Computed values

formula, space group, functional, remark, electro-optic tensor element r23 [pm/V], electro-optic tensor element r42 [pm/V], electro-optic tensor element r33 [pm/V], electro-optic tensor element r51 [pm/V], electro-optic tensor element r13 [pm/V]
AlYSr2S5, "Cmc21, No. 36", r2SCAN meta-GGA, signs depend on the cell's orientation, -1.33, -1.22, -0.81, 0.48, 0.44